Simulation summary

With DFT-HSE06, we obtain for an O vacancy with added F near the interface of amorphous HfO2 on amorphous InGa3Zn2O8 (1.4 Å into the amorphous InGa3Zn2O8 from interface 1) (remark: one site in one model; includes a wider rearrangement of the stack; a lower structure may be missing; not checked against measurements) an E_b(F) at E_F = E_V of a-InGa3Zn2O8 (vs. free F atom, E_b > 0 means bound) of 1.15 eV, an energy released on binding a free F atom, with the Fermi level at mid-gap of amorphous InGa3Zn2O8 of 2.58 eV and a detachment energy of fluorine as a free atom when the Fermi level lies at the conduction band edge of amorphous InGa3Zn2O8 of 4.01 eV.
With harmonic transition-state theory on optB88-vdW//rev-vdW-DF2, we obtain for the reaction C6H6* → CHCHCHCHCHCH* on Cu(111) (remark: the same calculation in rev-vdW-DF2 missed its lab check on barriers) a log10 k_f(200 °C) in s⁻¹ of -13.2, a log10 k_f(300 °C) in s⁻¹ of -8.9, a log10 k_f(400 °C) in s⁻¹ of -5.9, a log10 of the reverse rate constant in s⁻¹ at 300 °C of 10.8 and a log10 of the fraction of gas-phase collisions with the surface that lead to reaction at 300 °C of -18.4.
With PBE0-D3(BJ)//ωB97X-D3(BJ), we obtain for the dipolar dissociation (DD) channel e⁻ + CF2Br2 → Br⁻ + [CF2Br]⁺ + e⁻ (gas phase) (remark: not checked against measurements) a thermodynamic energy threshold E_thr at 0 K of 7.81 eV.
Calculations on the removal of one surface atom as ZnF2(g) on initially bare a-InGaZnO4 after replacement of 7.7 O/nm² with F (2 F per O replaced) (1.16 nm² cell) with rev-vdW-DF2//r2SCAN+rVV10 (remark: not checked against measurements; a rebuilt layer, which a real surface needn't reach; an upper bound; one patch of a glass that a learned potential made) yield a ΔE_rem (minimum over sites found, any ligands supplied by the surface) of 2.92 eV.
With ωB97M-V/SMD//B3LYP-D4, we obtain for aqueous-phase Si–Cl bond breaking by F⁻ attack on a Si(SiH3)3–Cl cluster representing silicon after halogen etching (6 further explicit waters, etchant at 1 mol/L, associative path) (remark: this method missed its lab check; rough, as its top isn't a saddle) an effective activation Gibbs energy at 25 °C (maximum rise above the lowest preceding minimum, reactants included) of 52.1 kJ mol⁻¹, a log10 k (Eyring, per bond, k in s⁻¹, 25 °C, 1 M etchant) of 3.7 and a log_10 of the per-bond second-order Eyring rate constant (M⁻¹ s⁻¹) at 25 °C in the dilute limit of 8.5.
With r2SCAN+rVV10//rev-vdW-DF2, we obtain for the splitting of Ru(PF3)4* into Ru(PF3)3* and PF3* on the RuAl(100) surface with aluminum as the outermost layer (remark: the same calculation in rev-vdW-DF2 missed its lab check) an activation energy from the adsorbed reactant of 1.26 eV.
With DFT-r2SCAN, we obtain for an O atom (bonded to 2 In and 2 Zn; 3.63 Å from the defect) at an O vacancy (charge 0; the missing O was bonded to 2 In and 2 Zn; nearest metals In at 1.3 Å, In at 1.8 Å, Zn at 2.3 Å, Zn at 2.7 Å and Ga at 3.5 Å) in amorphous mixed oxide of indium, gallium and zinc in the atomic proportions 2:1:1 (remark: not checked against measurements; a learned potential made the glass; includes a lasting rearrangement of the glass; with the core hole its sign may differ) an initial-state ΔBE(O 1s) vs. the O mean in the defect-free film of 0.15 eV and an O 1s binding energy shift in the initial-state approximation, relative to the same atom without the defect of -0.03 eV.
With r2SCAN+rVV10, we obtain for an ordinary silicon-silicon bond near the boundary between nitridated SiO2 and the Si(001) surface (1.2 Å into the Si from interface 1, total charge 0, reaction: Si-Si + H2S → Si-SH + H-Si) (remark: one path at one site in one model; not checked against measurements) an initial-state energy on the reaction path, measured from the bare neutral site and isolated H2S of -0.35 eV, a transition-state energy, E_TS, with the bare neutral site and H2S in the gas phase as the energy zero of 1.44 eV and an energy of the final state with respect to the neutral site plus free H2S of 0.50 eV.
With PBEsol + Boltzmann transport with a constant mean free path, we obtain for InTaS2 (P63/mmc) (r2SCAN structure) (remark: the same calculation in r2SCAN missed its lab check; without dispersion, so weakly bound layers or chains may lie too far apart; so anisotropic that a polycrystal's value can lie far from the mean) an apparent carrier density 1/(e·abs(⟨R_H⟩)) at 295 K of 3.95 ×10²² cm⁻³ and a μ_H(295 K) per nm of mean free path of 0.692 cm²/(V s).
With LC-ωPBE-D3(BJ)/SMD//B3LYP-D4, we obtain for the aqueous Ge–O cleavage reaction between F⁻ and Ge(OH)3-OSiH3 (a molecular model of the oxide of SiGe) (3 further explicit waters, etchant at 1 mol/L, associative path) (remark: this method missed its lab check) a ΔG of the reactant complex vs. separated reactants (25 °C) of 16.9 kJ mol⁻¹, a relative Gibbs energy of TS1 (Ge-F formation, 25 °C, separated reactants taken as zero) of 27.9 kJ mol⁻¹, a ΔG(separated reactants → intermediate adduct) at 25 °C of 15.3 kJ mol⁻¹, a Gibbs energy at 25 °C of the second transition state, where the germanium–oxygen bond breaks, referenced to infinitely separated reactants of 63.3 kJ mol⁻¹ and a ΔG of the product complex vs. separated reactants (25 °C) of 27.4 kJ mol⁻¹.
Calculations on e + SiF3(OH) → OH + SiF3+ + 2e (dissociative ionization, gas phase) with ωB97M-V//ωB97X-D3(BJ) (remark: not checked against measurements) yield a thermodynamic energy threshold E_thr at 0 K of 14.97 eV.
With scalar-relativistic CCSD(T), we obtain for a pair of neutral V and Ge atoms in vacuum (lowest electronic state found, head-on collision, by centre-of-mass energy) (remark: not checked against measurements) a r_min at 3000 eV of 0.374 Å.